neutral F atom interacting with a neutral Sc atom in vacuum, lowest electronic state found, relative to the separate atoms | scalar-relativistic r2SCAN (remark: not checked against measurements) | pair interaction energy at an interatomic distance of 1.5 Å: -4.383 eV